Simulation summary

With r2SCAN+rVV10//rev-vdW-DF2, we obtain for atomic N adsorbed on Ru(0001) precovered with 1.3 PhEt per nm² (1.59 nm² cell, PhEt: ethylbenzene) (remark: the same calculation in rev-vdW-DF2 missed its lab check on clean surfaces) a formation energy (against NH3(g) and H2(g)) of -0.39 eV. Calculations on atomic Al adsorbed on Mo(110) with optB88-vdW//rev-vdW-DF2 (remark: the same calculation in rev-vdW-DF2 missed its lab check) yield a formation energy (against Al(s)) of -0.60 eV. Calculations on the C(CH2CH3)(O)CCCHCH ring adsorbed on Rh(211) with rev-vdW-DF2 (remark: this method missed its lab check) yield a formation energy (against CH4(g), H2O(g) and H2(g)) of 6.60 eV. Calculations on N occupying the oxygen site in underdense a-InGaZnO4 (ρ = 5.53 g cm⁻³) (at an O site originally bonded to Ga at 1.86 Å, Zn at 1.94 Å, In at 2.32 Å, In at 2.40 Å, Fermi level at the conduction band minimum, against ½N2 and ½O2) with HISS (remark: a learned potential made the glass; not checked against measurements, and a related check on crystals missed; one site in one model) yield a formation energy (charge +1) of 6.70 eV and a formation energy (charge -1) of 3.71 eV.